DFT results

Crystal & Space group & System & Method & Remark & Net p spin on the atom (in its PAW sphere) [electrons] \\
\hline
hafnium zirconate (HfZrO$_{4}$) & Pc & Y-for-Zr substitution, polar orthorhombic phase, Hf and Zr in alternate (001) planes, charge +1, spin 1, about C1 symmetry, nucleus: O with 2 Hf at 2.11 to 2.15 Å, 1 O at 2.34 Å and 1 Y at 2.39 Å, 2.95 Å from the atom with the most spin & hybrid DFT (HSE06) & a lower, rearranged state exists & 0.517 \\
zinc monoxide (ZnO) & - & Pd-for-Zn substitution, charge +1, spin 3/2, about C3v symmetry, nucleus: O with 3 Zn at 2.01 to 2.02 Å and 1 Pd at 2.03 Å, 2.03 Å from the atom with the most spin, mean of 3 alike & hybrid DFT (HSE06) & - & 0.256 \\
wurtzite AlN & P63mc & Hf on Al's site next to Zn on Al's site, charge +1, spin 1/2, about Cs symmetry, nucleus: N with 4 Al at 1.89 to 1.90 Å, 2.92 Å from the atom with the most spin & hybrid DFT (HSE06) & - & 0.036 \\
α-Al2O3 & R-3c & Hg on Al's site, charge +1, spin 1, about C3 symmetry, nucleus: O with 4 Al at 1.84 to 2.01 Å, 4.2 Å from the atom with the most spin, mean of 3 alike & hybrid DFT (HSE06) & - & 0.019 \\
β-Ga2O3 & C2/m & Hg on Ga's site, charge 0, spin 1/2, on the Ga site with 6 O at a mean 2.00 Å, about C1 symmetry, nucleus: O with 2 Ga at 1.82 Å and 1 Hg at 2.10 Å, 2.1 Å from the atom with the most spin & hybrid DFT (HSE06) & - & 0.115 \\
m-hafnium(IV) oxide & - & defect pair of an In-for-Hf substitution and a Ti-for-Hf substitution, charge 0, spin 1/2, about C1 symmetry, nucleus: O with 3 Hf at 2.04 to 2.15 Å, 2.67 Å from the atom with the most spin & hybrid DFT (HSE06) & a lower, rearranged state exists & 0.043 \\
beta-trisilicon tetranitride & P6$_{3}$/m & defect pair of a C-for-Si substitution and a Hf-for-Si substitution, charge +1, spin 1/2, about C1 symmetry, nucleus: N with 2 Si at 1.73 Å, with the most spin & hybrid DFT (HSE06) & - & 0.497 \\
rutile TiO2 & P42/mnm & Pt on Ti's site, charge -1, spin 1/2, about D2h symmetry, nucleus: O with 2 Ti at 1.87 to 1.88 Å and 1 Pt at 2.08 Å, 2.08 Å from the atom with the most spin, mean of 2 alike & hybrid DFT (HSE06) & - & 0.007 \\
argutite (germanium(IV) oxide) & - & defect pair of a Ga-for-Ge substitution and a vacancy on the O sublattice, charge 0, spin 1/2, about Cs symmetry, nucleus: O with 3 Ge at 1.87 to 1.93 Å, 1.93 Å from the atom with the most spin, mean of 2 alike & hybrid DFT (HSE06) & this charge is never the stable one & 0.037 \\
monoclinic ZrO2 & P21/c & C on O's site next to C on O's site, charge -1, spin 1/2, on the O site with 4 Zr at a mean 2.21 Å and the O site with 3 Zr at a mean 2.09 Å, about C1 symmetry, nucleus: O with 3 Zr at 2.06 to 2.13 Å, 4.9 Å from the atom with the most spin & hybrid DFT (HSE06) & this charge is never the stable one & 0.003 \\
gallium mononitride (GaN) & - & defect pair of a B-for-Ga substitution and an In-for-Ga substitution, charge +1, spin 1/2, about C1 symmetry, nucleus: N with 4 Ga at 1.95 Å, 2.97 Å from the atom with the most spin & hybrid DFT (HSE06) & - & 0.033 \\
cubic yttrium sesquioxide & Ia$\bar{3}$ & defect pair of a Zr-for-Y substitution and an O interstitial, charge 0, spin 1/2, on the Y site with 6 O at a mean 2.28 Å, about C1 symmetry, nucleus: O with 4 Y at 2.23 to 2.32 Å, 2.82 Å from the atom with the most spin & hybrid DFT (HSE06) & this charge is never the stable one & 0.023 \\
4H-carborundum & - & defect pair of a Be-for-Si substitution and a vanadium-for-Si substitution, 4H polytype, charge 0, spin 1/2, on the hexagonal site of Si and the quasi-cubic site of Si, about C1 symmetry, nucleus: Be with 3 C at 1.81 to 1.89 Å, part of the defect, 2.26 Å from the atom with the most spin & hybrid DFT (HSE06) & - & 0.024 \\
bixbyite diindium trioxide & Ia$\bar{3}$ & defect pair of a Ga-for-In substitution and a N-for-O substitution, charge 0, spin 1/2, on the In site with 6 O at a mean 2.19 Å, about C1 symmetry, nucleus: O with 4 In at 2.15 to 2.22 Å, 2.88 Å from the atom with the most spin & hybrid DFT (HSE06) & - & 0.025 \\
HfSiO4 & I41/amd & Al on Si's site next to B on Si's site, charge -1, spin 1/2, about Cs symmetry, nucleus: O with 1 B at 1.62 Å and 2 Hf at 2.31 to 2.36 Å, with the most spin & hybrid DFT (HSE06) & - & 0.679 \\
quartz (silicon(IV) oxide) & P3$_{2}$21 & defect pair of a S-for-O substitution and a Sn-for-Si substitution, charge -1, spin 1/2, about C1 symmetry, nucleus: O with 2 Si at 1.60 to 1.62 Å, 4.34 Å from the atom with the most spin & hybrid DFT (HSE06) & - & 0.005 \\